Calculated properties

formula  space group  functional  longitudinal wave velocity of the polycrystalline aggregate [km/s]  isotropic aggregate VS [km/s]  θD from elastic constants [K]
RhCuAg3  #8  DFT-PBEsol  4.366  1.971  268.4
Mg3InN  #221  PET-OMAD-S (machine-learned potential)  5.538  3.207  415.2